Computed values

When Ta4Mo3Ir (Pmmm) is calculated with r2SCAN, the mean density of states in a window of roughly ±0.4 eV centred on E_F is 0.509 states/eV per atom. When Sn substituting for Si in Pt3Si (C2/m) (1 in 8) is calculated with PBEsol, the mean density of states in a window of roughly ±0.4 eV centred on E_F is 0.342 states/eV per atom. We ran SCAN on C1 Ge1 Si2 (No. 35) and found that its mean density of states in a window of roughly ±0.4 eV centred on E_F is 0.044 states/eV per atom. We ran BLYP on Au3Zn7Cu (Cm) and found that its mean density of states in a window of roughly ±0.4 eV centred on E_F is 0.218 states/eV per atom. We ran r2SCAN+SOC on a neutral Ge vacancy (5-fold site) in Ca2PdCu4Ge3 (P-4m2) (30-atom cell) and found that its mean density of states in a window of roughly ±0.4 eV centred on E_F is 0.401 states/eV per atom. We ran HSE06 on a neutral vacancy on the carbon sublattice in C1 Ge1 Si6 (No. 25) (32-atom cell) and found that its mean density of states in a window of roughly ±0.4 eV centred on E_F is 0.133 states/eV per atom. We ran LDA on MgNi5As2 (magnesium nickel arsenide) (No. 12) and found that its mean density of states in a window of roughly ±0.4 eV centred on E_F is 0.648 states/eV per atom. When Zn substituting for Al (site 2 of 2) in Ti5Ru8Al3 (P2/m) (1 in 6) is calculated with HSE06, the mean density of states in a window of roughly ±0.4 eV centred on E_F is 0.288 states/eV per atom.